When the reaction Rh(cod)(Cp)* → Rh(Cp)* + cod* on Rh(211) precovered with 7.3 CO per nm² (1.78 nm² cell, cod: 1,5-cyclooctadiene) is calculated with harmonic transition-state theory on rev-vdW-DF2 (remark: this method missed its lab check on clean surfaces' barriers; the barrier may be far too high, as the path may not begin at the reactant's lowest pose; DFT didn't follow the whole path; may be too fast, as any rise to the separated fragments isn't counted), the log10 of the reactive sticking coefficient at 300 °C, neglecting site blocking by the layer is 0.0.

We ran harmonic transition-state theory on r2SCAN+rVV10//rev-vdW-DF2 on the reaction (CH3)3CNH2* → CH3C(CH2)(CH3)NH2* + H* on Ru(0001) precovered with 2.9 CH2CHCH2 per nm² (1.02 nm² cell) (remark: the same calculation in rev-vdW-DF2 missed its lab check on clean surfaces' barriers; any barrier to entering the layer is left out; may be too fast, as any rise to the separated fragments isn't counted) and found that its log10 of the reactive sticking coefficient at 300 °C, neglecting site blocking by the layer is -0.3.

When the reaction Mo(PhEt)2* → Mo(PhEt)* + PhEt* on Mo(321) precovered with 7.8 H per nm² (1.67 nm² cell, PhEt: ethylbenzene) is calculated with harmonic transition-state theory on r2SCAN+rVV10//rev-vdW-DF2 (remark: the same calculation in rev-vdW-DF2 missed its lab check on clean surfaces' barriers; any barrier to entering the layer is left out; DFT didn't follow the whole path; may be too fast, as any rise to the separated fragments isn't counted), the log10 of the reactive sticking coefficient at 300 °C, neglecting site blocking by the layer is 0.0.